First-principles data

Within PET-OMat-S (machine-learned potential), the (11-20) face of InGaAsSb [No. 156] (thickness t = 4.3 Å) is found to have a γ_surf of 0.25 J m-2.
Si4Ge2CSn [No. 6] was studied in r²SCAN (remark: doubtful: the cell and its end members may not have kept one structure), where its formation energy referenced to the Pm phases of Si4Ge3Sn and Si4C3Sn equals 20.07 meV per atom.
The (001) surface of rock-salt GeC [Fm-3m] (19.5 Å film) was studied in r²SCAN, where its workfunction equals 4.61 eV.
Within r²SCAN, MnCu2 [No. 164] (remark: doubtful: it includes the strain energy of another functional's geometry) is found to have a formation energy from the elements of 0.41 eV per atom.
Within PBE, the (100) surface of Mg4Zn3O7 [C2/m] (9.5 Å film) is found to have an E_vac − E_CBM of 2.85 eV.
Ti2TaAl3 [No. 47] was studied in PBEsol, where its average volume per atom equals 15.9 A^3/atom.
Within rev-vdW-DF2, the (110) face of TiWSi4 [No. 22] (thickness t = 4.1 Å) is found to have a workfunction of 4.42 eV.
Within PBE, aluminium antimonide (AlSb) [No. 119] is found to have an electronic DOS in a window of about ±0.2 eV centered on the Fermi energy of 0.398 states/eV per atom and a mean magnitude of the group velocity on the Fermi surface of 11.39 10⁵ m/s.
W2Mo [No. 12] was studied in PBEsol, where its electronic DOS in a window of about ±0.2 eV centered on the Fermi energy equals 0.513 states/eV per atom.
B_C (site 4 of 4) in MoSi3C4 [No. 156] (substitution level 1/16) was studied in MACE-MPA-0 (machine-learned potential), where its ΔE_sub equals 1.99 eV.
Within PET-OMat-S (machine-learned potential), Fe2CoCu [No. 47] (remark: without LO-TO splitting) is found to have a highest optical phonon frequency at Γ of 279 cm^-1.
The (001) face of metallic rhodium (Rh) (thickness t = 23.0 Å) was studied in LDA, where its electronic DOS in a window of about ±0.2 eV centered on the Fermi energy equals 1.449 states/eV per atom.